We ran r²SCAN on diamond (Fd-3m structure) in which bismuth substitutes for 1.56% of the carbon atoms (2.8×10²¹ impurities per cubic centimeter) (periodic neutral impurities, r2SCAN lattice of the undoped host, spin-orbit coupling neglected) (remark: the same calculation in HSE06 missed its lab check; its carriers are neither clearly free nor bound) and found that its calculated change in the band gap on doping (between the host-like band edges) is -0.515 eV.
When heavily Bi-doped Si3Ge (P-4m2) with 3.12% substitution on the Ge sublattice (3.8×10²⁰ cm⁻³) (ordered alloy, periodically repeated neutral dopants, lattice constants fixed at the undoped r2SCAN values, no SOC) is calculated with r²SCAN (remark: the same calculation in HSE06 missed its lab check), the calculated change in the band gap on doping (between the host-like band edges) is -0.113 eV.
When InN (hexagonal, P63mc) with 6.25% Si occupancy on the In site (2.0×10²¹ cm⁻³) (periodic neutral impurities, r2SCAN lattice of the undoped host, spin-orbit coupling neglected) is calculated with TASK on r2SCAN geometries (remark: the same calculation in HSE06 missed its lab check), the calculated change in the band gap on doping (between the host-like band edges) is -0.151 eV.
When crystalline BAs (F-43m) containing 3.12 Te_As impurities per hundred As sites (1.1×10²¹ cm⁻³) (periodic neutral impurities, r2SCAN lattice of the undoped host, spin-orbit coupling neglected) is calculated with HSE06 on r2SCAN geometries (remark: this method missed its lab check), the calculated change in the band gap on doping (between the host-like band edges) is -0.062 eV.
When InGaZnO4:P (R3m, 11.1% substitution on the Ga site, [P] = 1.4×10²¹ cm⁻³) (Ga/Zn layer-ordered crystal, periodic neutral dopants on C_s sites, pristine r2SCAN cell, no SOC) is calculated with r²SCAN (remark: the same calculation in HSE06 missed its lab check; another form is close in energy, and other methods may prefer it), the calculated change in the band gap on doping (between the host-like band edges) is -0.084 eV.
When crystalline BP (F-43m) containing 3.12 Ge_P impurities per hundred P sites (1.3×10²¹ cm⁻³) (periodic neutral impurities, r2SCAN lattice of the undoped host, spin-orbit coupling neglected) is calculated with LAK on r2SCAN geometries (remark: the same calculation in HSE06 missed its lab check), the calculated change in the band gap on doping (between the host-like band edges) is -0.131 eV.
We ran LAK on r2SCAN geometries on Zn2SnO4 (P4122) with Cl at 1.56% of the O positions and a dopant density of 7.7×10^20 cm^-3 (periodic array of neutral dopants, site beside 3 Zn and 1 Sn, at the undoped r2SCAN lattice, no spin-orbit coupling) (remark: the same calculation in HSE06 missed its lab check) and found that its calculated change in the band gap on doping (between the host-like band edges) is 0.025 eV.
When Zn2SnO4 (P4122) with Ge on 3.12% of the Zn sites (7.7×10²⁰ cm⁻³) (periodic array of neutral dopants, site beside 6 O, at the undoped r2SCAN lattice, site symmetry 2, no spin-orbit coupling) is calculated with TASK on r2SCAN geometries (remark: the same calculation in HSE06 missed its lab check; another form is close in energy, and other methods may prefer it), the calculated change in the band gap on doping (between the host-like band edges) is -0.181 eV.
We ran LAK on r2SCAN+rVV10 geometries on 2H-WSe2 (P63/mmc) containing 2.0×10²¹ cm⁻³ substitutional Br_Se defects (6.25% of Se sites) (layered bulk, neutral dopants in a periodic supercell, undoped r2SCAN+rVV10 lattice parameters, without SOC) (remark: the same calculation in HSE06 missed its lab check) and found that its calculated change in the band gap on doping (between the host-like band edges) is -0.131 eV.
When BAs (space group F-43m) doped with 5.7×10²⁰ cm⁻³ Be occupying 1.56% of the B sublattice (periodic neutral impurities, r2SCAN lattice of the undoped host, spin-orbit coupling neglected) is calculated with TASK on r2SCAN geometries (remark: the same calculation in HSE06 missed its lab check), the calculated change in the band gap on doping (between the host-like band edges) is -0.043 eV.